Simulation summary

1. GaAl3As2P2 (Pm, #6): DFT (r2SCAN) shortest Al nearest-neighbour distance 2.365 Å, maximum distance from Al to its first-shell neighbors 2.454 Å
2. GaAlSe2 (I4/mcm, #140), +1% (001) biaxial strain: DFT (r2SCAN) V/N 24.2 Å3/atom
3. BaSrIn4O8 (Pm), at 8 GPa: DFT (r2SCAN) V/N 14.4 Å3/atom
4. MoCo2Al (Fm-3m, #225): EAM (force field) V/N 13.7 Å3/atom
5. CoNi6Sb (P4/mmm, #123): DFT (r2SCAN) unit cell dimension a 3.605 Å, c lattice constant 7.166 Å, density 9.501 g/cc, average nearest-neighbor distance 2.486 Å, shortest Ni nearest-neighbour distance 2.464 Å, maximum distance from Ni to its first-shell neighbors 2.621 Å
6. Rh5Cu2 (Immm, #71), +1.2% [001] uniaxial strain: DFT (r2SCAN) (remark: doubtful: the average over energy may be far from the value at the Fermi level itself, and can even change the other way) DOS within ~0.2 eV of EF 1.256 states/eV per atom
7. TlLi2BiCl6 (R-3, #148), pressurized to 0.5 GPa: SevenNet-0 (machine-learned potential) V/N 29.0 Å3/atom
8. Cd2LaRh (Cmcm, #63): DFT (r2SCAN) V/N 22.7 Å3/atom
9. Zr6GeBi2 (P-6): MACE-MPA-0 (machine-learned potential) V/N 22.8 Å3/atom
10. NaCdI3 (R-3, #148), ε_biax = +2% in the (0001) plane, all other strains zero: DFT (PBEsol) E_strained − E_unstrained 3.433 meV atom⁻¹, half-trace of the in-plane stress tensor (compression negative) 0.862 GPa
11. V3Se2Te4 (P-6m2, #187): rVV10 V/N 25.4 Å3/atom
12. GaIn4AsSb4 (R3m, #160), +0.5% [0001] uniaxial strain: DFT (PBEsol) DOS within ~0.2 eV of EF 0.079 states/eV per atom, E_strained − E_unstrained 0.178 meV atom⁻¹, applied uniaxial stress (σ > 0 for tension) 0.364 GPa
13. Sc5Ag4Cd (P4/mmm, #123), lattice parameters set to Sc5Ag4In values: DFT (r2SCAN) average nearest-neighbor distance 2.968 Å, average nearest-neighbor distance at the 14-coordinate Cd site 3.247 Å
14. VNi3Si2 (P-6m2, #187): TM (remark: doubtful: it includes the strain energy of another functional's geometry) E_f -0.37 eV/atom
15. C4H7I2NTe2 (Cc, #9), +2.4% [001] uniaxial strain: DFT (PBEsol) calculated lowest direct bandgap 1.729 eV
16. Mg2P2O7 (P2_1/c, #14), lattice parameters set to Fe2P2O7 values: PBEsol+U orientationally averaged effective hole mass (harmonic average) 3.158 m0
17. PuSbTe (P4/nmm, #129): DFT (PBEsol) unit cell dimension a 4.265 Å, c lattice constant 8.797 Å, density 10.24 g/cc, average nearest-neighbor distance 3.072 Å
18. Fe3Ir2PdNi6 (Pmm2, #25), +1.2% (001) biaxial strain: DFT (PBEsol) V/N 11.8 Å3/atom
19. HfFe2In (P4/mmm): DFT-LDA calculated band-gap energy 0.00 eV
20. GeCO4 (I-4, #82): DFT (PBEsol) (remark: doubtful: two programs disagree under PBEsol) optical constant n at 193 nm 1.892, optical constant k at λ = 193 nm 0.866
21. WZrSe3Te (P-3m1, #164): DFT-LDA DOS within ~0.4 eV of EF 0.257 states/eV per atom
22. Sr2Pd3ZnGe4 (P-4m2, #115), -1% [001] uniaxial strain: DFT (r2SCAN) V/N 19.8 Å3/atom
23. BaSrGe2Se4 (P2/m), on the lattice of BaSrSn2Se4: TASK calculated band-gap energy 1.93 eV
24. ZrMnRhGe (F-43m, #216), lattice parameters set to TiMnRhGe values: MS2 largest atomic spin magnetic moment 0.000 Bohr magnetons